Calculated properties

Co$_{2}$WNb (space group P$\bar{3}$) by r2SCAN -> theoretical density 11.66 g/cm³, energy relative to competing phases 61 meV/atom, atomisation energy per atom 5.97 eV atom⁻¹, total DOS at the Fermi energy 0.58 per eV per atom